Calculations on the band of the torsion of OH bonded to Hf (one mode per cell) at the reacting site before the step (O)2HfCl2* + H2O → (O)2HfCl(OH)* + HCl (earlier: HfCl4 binds at O-H and loses Cl as HCl, then the grafted group loses Cl as HCl to another O-H) on hydroxylated monoclinic HfO2(-111), with 2.3 terminal OH and 2.3 bridging OH per nm² (1.3 nm² cell) with DFT-PBEsol (remark: such values missed their lab check in r2SCAN+rVV10) yield an ω_harm of 541 cm-1.
Calculations on a Ga atom (bonded to 5 O; 3.51 Å from the defect) at an O vacancy holding one H (charge -1; as H on metal; the missing O was bonded to 1 Ga and 2 Zn; nearest metals In at 1.6 Å, In at 1.8 Å, Zn at 1.9 Å, Zn at 3.5 Å and In at 3.6 Å) in amorphous indium gallium zinc oxide with an atomic ratio of In:Ga:Zn = 5:1:3 with DFT-r2SCAN (remark: such values missed their lab check; a learned potential made the glass; it may ionize in a larger cell; metals trap two of the electrons, and in HSE06 such forms are almost never as stable as charge +1) yield a C_Q (e²qQ/h) of ⁷¹Ga of -24.3 MHz and a quadrupole asymmetry parameter η of 0.51.